Computed values

We ran r²SCAN+rVV10 on the reaction Hf-N + HF → Hf-F + H-N of one molecule with one Hf-N bond in Hf₂Si₂O₅N₂ (amorphous) (at one 2 Å bond picked as typical, with the attacked Hf bonded to 5 O and 1 N, and the leaving N to 2 Si and 1 Hf at angles of 100° and 139° to the bond, in the product) (remark: a learned potential made the glass; other bonds change too; the molecule splits at another bond first; the attacked bond doesn't fully break) and found that its distance from the attacked Hf to the leaving N is 2.18 Å, its distance from the attacked Hf to the molecule's F is 2.16 Å, its distance from the molecule's F to the transferred H is 3.09 Å and its distance from the leaving N to the transferred H is 1.04 Å.